DFT results

1. Ti2Ta2NbVC6 (space group Amm2), -4.5% uniaxial strain along [001], other dimensions held: PBEsol theoretical band gap 0.0 eV
2. monoclinic Y$_2$Sc$_3$N$_5$ (space group #12): mBJ theoretical band gap 1.0 eV
3. monoclinic Rb$_2$CaHfSe$_4$ (space group #12), +3.6% uniaxial strain along [100]: GW (G₀W₀@PBE) theoretical band gap 2.1 eV
4. PdPtGeSi (space group Pm), at 2.5 GPa: r²SCAN+rVV10+SOC theoretical band gap 0.0 eV
5. hexagonal InGaSSe (space group #187): GW (G₀W₀@PBE) theoretical band gap 1.4 eV
6. MgCdTe2 (space group P-4m2), -2.4% uniaxial strain along [001]: PBE0@PBE theoretical band gap 2.9 eV
7. orthorhombic ZrGeO$_4$ (space group #65): HSE06@PBE theoretical band gap 3.2 eV
8. tetragonal In$_2$WO$_6$ (space group #136), +2% biaxial strain in the (001) plane, other dimensions held: HSE06+D3(BJ)-ATM theoretical band gap 2.9 eV
9. trigonal Sn$_2$Pb$_5$Si (space group #156): rSCAN theoretical band gap 0.0 eV
10. zinc-blende InP (space group F-43m): GW (G₀W₀@PBE) theoretical band gap 1.2 eV; vs experiment: band gap = 1.3 eV (p-type)
11. rhombohedral Bi$_2$S$_3$ (space group #166), +2% uniaxial strain along [11-20]: LDA theoretical band gap 0.4 eV; vs experiment: unstrained Bi2S3 (phase not stated): band gap = 1.3 eV (direct, approximate)
12. MgS (space group F-43m): WC theoretical band gap 3.3 eV
13. tetragonal BaPt$_2$Se$_3$ (space group #92): HSE06@PBE theoretical band gap 1.6 eV
14. Zn4S2SeTe (space group P1), P1 order with 54% unlike pairs: HSE03 theoretical band gap 1.7 eV
15. Sn$_2$BiNbO$_6$, 2D form, +0.8% biaxial strain in its plane: HSE06 theoretical band gap 3.7 eV
16. cubic Ba$_4$Zr$_3$TaO$_{12}$ (space group #229): r²SCAN+rVV10 theoretical band gap 0.0 eV
17. spinel CdAl$_2$O$_4$ (space group #227), +0.8% uniaxial strain along [001]: LDA theoretical band gap 2.8 eV
18. wurtzite AlP (space group P63mc), +3.38% shear strain between [11-20] and [0001]: HSE06 theoretical band gap 2.7 eV; vs experiment: unstrained AlP (F-43m): band gap = 2.45 eV (300 K)
19. orthorhombic WSi (space group #65): PBEsol theoretical band gap 0.0 eV
20. rutile GeO2 (space group P42/mnm), +0.75% biaxial strain in the (001) plane: PBE theoretical band gap 1.2 eV; vs experiment: unstrained GeO2 (rutile, P42/mnm): band gap = 4.68 eV
21. rhombohedral ScAlO$_3$ (space group #161): PBE theoretical band gap 4.7 eV
22. InAl2N3 (space group Cm): PBE0@PBE theoretical band gap 3.5 eV
23. monoclinic W$_4$As$_3$Te$_2$Cl$_3$ (space group #6): PBE+D3(BJ) theoretical band gap 0.0 eV
24. cubic BaTiO3 (space group Pm-3m), -2.4% uniaxial strain along [110]: HSE03 theoretical band gap 2.9 eV; vs experiment: unstrained BaTiO3 (Pm-3m): band gap = 3.41 eV (thermal gap from high-temperature equilibrium conductivity (above 600 C), conductivity minimum vs PO2)